1. short-circuited Pt(001)/BaTiO₃(001)/Pt(001) capacitor with a tetragonal P4mm film, 16 cation planes thick, ending in TiO2 below and BaO above, fcc Pt strained to fit the film, abrupt single-domain model, polarized toward the top interface, at the interface that the polarization points toward: r2SCAN+rVV10 (remark: not checked against measurements) surface density of contacts between the film's Ba and the electrode's Pt 31.8 per nm², closest Ba(film)···Pt(electrode) contact 3.18 Å, average length of interfacial contacts between Ba atoms of the film and Pt atoms of the electrode 3.99 Å